First-principles data

| Crystal | Space group | System | Functional | Theoretical band gap [eV] |
|---|---|---|---|---|
| La<sub>2</sub>PdO<sub>2</sub>(100) surface | I4/mmm | d<sub>slab</sub> = 3.9 Å | HSE06 | 1.65 |
| Sr<sub>2</sub>AsCl(11-20) surface | R-3m | d<sub>slab</sub> = 11.1 Å | HISS | 1.47 |
| SrMgGe(001) surface | Pnma | d<sub>slab</sub> = 8.5 Å | r²SCAN | 0.23 |
| Hf<sub>4</sub>Cu<sub>4</sub>Ge<sub>2</sub>Si<sub>2</sub>Bi<sub>3</sub>Sb | Fmm2 | - | HSE06 | 0.00 |